Calculated properties

## orthorhombic antiperovskite Ca3GeO [Pnma], p-type conduction
r2SCAN+SOC results
remark: The undoped crystal's own electrons and holes change the coefficient by 10 μV/K or more up to 10¹⁸ per cm³ at 600 K and up to 10¹⁹ at 900 K, and the second set's often at heavier doping and lower temperature too. Those values hang on the gap, and on giving electrons and holes the same relaxation time. r2SCAN usually makes a gap too narrow. HSE06 gives these bands a gap of 0.65 eV
thermopower at 600 K for a doping level of 1e+18 cm⁻³: 347 μV K⁻¹
thermopower at 600 K for a doping level of 1e+19 cm⁻³: 277 μV K⁻¹
thermopower at 600 K for a doping level of 1e+20 cm⁻³: 134 μV K⁻¹
thermopower at 600 K for a doping level of 1e+21 cm⁻³: 51 μV K⁻¹

## trigonal Ba2Zn2Ga2Cr7Sn2O22 [P-3m1], absolute temperature 300 K
r2SCAN+U results
remark: metallic, and in good metals electrons carry most of the heat; the lattice part leaves out scattering by electrons, so may be too high
phononic part of the thermal conductivity: 5.8 W/(m K)
κ_lat without phonon-isotope scattering: 6.0 W/(m K)
lattice thermal conductivity κ_L for 100 nm grains: 3.9 W/(m K)
phononic thermal diffusivity: 2.2 mm²/s
constant-volume heat capacity: 2.69 MJ/(m³ K)
heat-capacity-weighted mean anharmonic linewidth relative to frequency (%): 1.1

## Cu2ZnMnS4 [I-42m], at 300 K
r2SCAN results
remark: metallic, and in good metals electrons carry most of the heat; the lattice part leaves out scattering by electrons, so may be too high
κ_L along a: 11 W/(m K)
κ_ph ∥ b: 11 W/(m K)
κ_L along c: 12 W/(m K)

## NaH6TeO6F [R3]
r2SCAN and r2SCAN+rVV10 results
clamped-ion dielectric permittivity ε(∞): 2.55
ionic dielectric constant: 3.80
index of refraction (n): 1.60
birefringence: 0.027
reflectance in the transparent region below the gap: 0.053
electronic polarizability volume: 11.1 Å³ per formula unit

## hexagonal YbCuAl [P-62m]
r2SCAN results
average volume per atom: 19 A^3/atom

## orthorhombic Ca2ZnSb2 [Ibam], absolute temperature 600 K
r2SCAN+rVV10 results
κ_L along a: 0.99 W/(m K)
κ_ph ∥ b: 0.95 W/(m K)
κ_L along c: 1.2 W/(m K)

## gamma-calcium sulfate [P6222]
r2SCAN results
one-dimensional rms displacement of Ca atoms at 0 K: 0.049 Å
one-dimensional rms displacement of S atoms at 0 K: 0.043 Å
one-dimensional rms displacement of O atoms at 0 K: 0.064 Å

## hexagonal molybdenum dinitride [P-6m2], p-type conduction
r2SCAN+SOC results
remark: The undoped crystal's own electrons and holes change the coefficient by 10 μV/K or more up to 10¹⁸ per cm³ at 900 K, and the second set's often at heavier doping and lower temperature too. Those values hang on the gap, and on giving electrons and holes the same relaxation time. r2SCAN usually makes a gap too narrow. HSE06 gives these bands a gap of 1.17 eV
largest ratio of power factor to scattering time at room temperature: 6.5 ×10¹⁰ W/(m K² s)
largest ratio of power factor to scattering time at 600 K: 24 ×10¹⁰ W/(m K² s)
largest ratio of power factor to scattering time at 900 K: 48 ×10¹⁰ W/(m K² s)

## PbZrO3 [Imma]
r2SCAN results
shortest Zr–O bond length: 2.10 Å
shortest Pb–O bond length: 2.61 Å

## orthorhombic barium monoferrite [Cmc21]
r2SCAN+U results
average on-site harmonic force constant for barium: 86 N/m
average on-site harmonic force constant for iron: 351 N/m
average on-site harmonic force constant for oxygen: 194 N/m

## monoclinic In3AsS3 [Cm], absolute temperature 300 K
r2SCAN+rVV10 results
phononic part of the thermal conductivity: 2.5 W/(m K)
κ_lat without phonon-isotope scattering: 2.5 W/(m K)
lattice thermal conductivity κ_L for 100 nm grains: 1.7 W/(m K)
phononic thermal diffusivity: 1.8 mm²/s
constant-volume heat capacity: 1.40 MJ/(m³ K)
heat-capacity-weighted mean anharmonic linewidth relative to frequency (%): 2.6

## orthorhombic hafnium oxide [Pca21]
r2SCAN results
mean longitudinal optical phonon energy: 76 meV

## Zn3CoAl8O16 [P-4m2], at 300 K
r2SCAN+U results
ω at 50% κ_ph accumulation (100 nm grains): 133 cm⁻¹
ω at 90% κ_ph accumulation (100 nm grains): 376 cm⁻¹

## monoclinic SrMoF7 [P21]
r2SCAN+U and HSE06 results
clamped-ion dielectric permittivity ε(∞): 2.50
ionic dielectric constant: 6.72
index of refraction (n): 1.58
birefringence: 0.038
reflectance in the transparent region below the gap: 0.051
electronic polarizability volume: 9.26 Å³ per formula unit

## trigonal BaGaPO [P3m1]
r2SCAN results
remark: without LO-TO splitting
highest phonon wavenumber at q = 0 (without LO–TO splitting): 570 cm⁻¹

## Sn3S4 [R-3m]
r2SCAN+SOC results
remark: The undoped crystal's own electrons and holes change the coefficient by 10 μV/K or more up to 10²¹ per cm³ at 300 K, up to 10²¹ at 600 K and up to 10²¹ at 900 K, and the second set's often at heavier doping and lower temperature too. Those values hang on the overlap, and on giving electrons and holes the same relaxation time. r2SCAN can close a real gap. HSE06 gives these bands no gap
S_undoped(300 K): 13 μV K⁻¹
S_undoped(600 K): 10 μV K⁻¹
S_undoped(900 K): 12 μV K⁻¹

## perovskite erbium chromite, absolute temperature 600 K
r2SCAN+U results
phononic part of the thermal conductivity: 4.3 W/(m K)
κ_lat without phonon-isotope scattering: 4.3 W/(m K)
lattice thermal conductivity κ_L for 100 nm grains: 3.1 W/(m K)
phononic thermal diffusivity: 1.2 mm²/s
constant-volume heat capacity: 3.57 MJ/(m³ K)
heat-capacity-weighted mean anharmonic linewidth relative to frequency (%): 3.2

## monoclinic ordered PtTe0.5Se1.5 [C2/m], p-type conduction
HSE06+SOC results
thermopower at room temperature for a doping level of 1e+18 cm⁻³: 523 μV K⁻¹
thermopower at room temperature for a doping level of 1e+19 cm⁻³: 361 μV K⁻¹
thermopower at room temperature for a doping level of 1e+20 cm⁻³: 168 μV K⁻¹
thermopower at room temperature for a doping level of 1e+21 cm⁻³: 24 μV K⁻¹

## hexagonal ThRh2 [P63/mmc]
PBEsol+SOC results
energy of the highest-frequency phonon mode: 20 meV

## Ba3ZrSn2O9 [P-3m1]
r2SCAN results
shortest Sn–O bond length: 2.06 Å
shortest Zr–O bond length: 2.09 Å
shortest Ba–O bond length: 2.92 Å

## purpurite (manganese(III) phosphate)
r2SCAN+U results
pressure coefficient of the highest-frequency mode: 5.1 cm-1/GPa
Grüneisen parameter of the highest-frequency mode: 0.21
minimum mode Grüneisen parameter for frequencies at or above 50 cm-1: -1.66
bulk modulus of elasticity: 49 GPa

## kyanite (Al2SiO5) [P-1], conduction electrons
HSE06+SOC results
thermopower at 600 K for a doping level of 1e+18 cm⁻³: -469 μV K⁻¹
thermopower at 600 K for a doping level of 1e+19 cm⁻³: -274 μV K⁻¹
thermopower at 600 K for a doping level of 1e+20 cm⁻³: -106 μV K⁻¹

## triclinic Na2Cu3Ge4O12 [P-1], absolute temperature 600 K
r2SCAN results
phononic part of the thermal conductivity: 1.8 W/(m K)
κ_lat without phonon-isotope scattering: 1.8 W/(m K)
lattice thermal conductivity κ_L for 100 nm grains: 1.6 W/(m K)
phononic thermal diffusivity: 0.58 mm²/s
constant-volume heat capacity: 3.10 MJ/(m³ K)
heat-capacity-weighted mean anharmonic linewidth relative to frequency (%): 6.7

## monoclinic barium vanadium sulfide [Cc]
r2SCAN and HSE06 results
static k value: 16